r2SCAN+rVV10 run on Pca2_1 Hf₀.₅Zr₀.₅O₂ (111) slab in vacuum (5 cation layers), polar axis: c, cation order: alternating Hf/Zr planes, added O (as peroxide): 4 per face per 45 Å² cell (remark: not checked against measurements; includes the effect of the field from its faces' net charge) finished: slab energy in excess of the bulk crystal and free O₂ at 0 K, divided by the total area of both surfaces = 2.282 J m-2, relative energy (references: bulk monoclinic P21/c and free O₂, 0 K) = 685.2 meV per cation, oxygen adsorption energy E_ads per adatom in the peroxo configuration, with respect to the clean film and O₂ (exothermic if negative) = 0.439 eV
PBEsol on r2SCAN+rVV10 geometries run on Pca2_1 HfO₂ (101) slab in vacuum (8 cation layers), polar c axis, 3 O replaced with F (2 F per O) on each face of a 36 Å² surface cell (remark: not checked against measurements; includes the effect of the field from its faces' net charge; it may have no barrier to the lower form; only metastable) finished: excess energy normalised to surface area, averaged over both sides, taking the crystal and free HF and H₂O at 0 K as zero = -0.721 J m-2, formation energy relative to bulk monoclinic P21/c and gas-phase HF and H₂O at 0 K = -144.8 meV per cation